First-principles data

Crystal	Symmetry	System	Method	Remark	Mean electron mass [electron masses]
monoclinic Cu4 Ga1 In3 O8	P2/m, No. 10	[100] axis strained uniaxially by +1%	DFT (LDA)	doubtful: the gap is so narrow that the bands may be inverted	0.46
rutile GeO$_{2}$	-	-	DFT (LDA)	-	0.26
rhombohedral Li2 Nb1 Se6 Ta1	R3, No. 146	-	RPBE	-	0.82
rhombohedral Bi1 O6 Sc3	R3, No. 146	-	revPBE	-	1.32
orthorhombic Ga2 Se4 Sr1	Cccm, No. 66	-	GLLB-SC	-	0.39
trigonal Bi1 Ca1 Mg2 P1	P3m1, No. 156	(11-20) biaxial strain, ε = +2.4%	DFT-PBE	doubtful	0.12
BePbF4	Pnma	-	DFT (LDA)	-	0.79
orthorhombic Ge1 H2 Hg1 O4	Pmc2$_{1}$, No. 26	cell parameters taken from H$_{2}$HgSiO$_{4}$	SCAN	doubtful: a control may not isolate what it is meant to, or may not be quite as described	0.27